r²SCAN+rVV10 and r²SCAN run on Cd4Te3Se (space group Pmm2) finished: frequency of the strongest IR mode = 143 cm-1, intensity of the strongest IR band = 262 km/mol, sum of IR intensities = 1069 km/mol, maximum polar-mode LO frequency ω_LO = 188 cm-1
r²SCAN run on ScInS₂ (space group R3̄m) finished: frequency of the strongest IR mode = 219 cm-1, intensity of the strongest IR band = 1984 km/mol, sum of IR intensities = 3126 km/mol, maximum polar-mode LO frequency ω_LO = 363 cm-1
r²SCAN+rVV10 and r²SCAN run on orthorhombic Sb2Se3 (space group Pnma) finished: frequency of the strongest IR mode = 152 cm-1, intensity of the strongest IR band = 496 km/mol, sum of IR intensities = 993 km/mol, maximum polar-mode LO frequency ω_LO = 233 cm-1
r²SCAN run on LaAl(BO₃)₂ (space group R3̄) finished: frequency of the strongest IR mode = 1261 cm-1, intensity of the strongest IR band = 4692 km/mol, sum of IR intensities = 8855 km/mol, maximum polar-mode LO frequency ω_LO = 1401 cm-1
r²SCAN run on RbLuO₂ (space group R3̄m) finished: frequency of the strongest IR mode = 237 cm-1, intensity of the strongest IR band = 1839 km/mol, sum of IR intensities = 2435 km/mol, maximum polar-mode LO frequency ω_LO = 501 cm-1
r²SCAN+U and HSE06 run on CaY₂MoO₆ (space group P1) finished: frequency of the strongest IR mode = 414 cm-1, intensity of the strongest IR band = 1759 km/mol, sum of IR intensities = 9314 km/mol, maximum polar-mode LO frequency ω_LO = 684 cm-1
r²SCAN run on Na₂PdC₂ (space group P3̄m1) finished: frequency of the strongest IR mode = 324 cm-1, intensity of the strongest IR band = 288 km/mol, sum of IR intensities = 643 km/mol, maximum polar-mode LO frequency ω_LO = 525 cm-1
r²SCAN and HSE06 run on Eu₂(C₂O₄)(HPO₃)₂·4H₂O (space group P1̄) finished: frequency of the strongest IR mode = 3347 cm-1, intensity of the strongest IR band = 3680 km/mol, sum of IR intensities = 24744 km/mol, maximum polar-mode LO frequency ω_LO = 3679 cm-1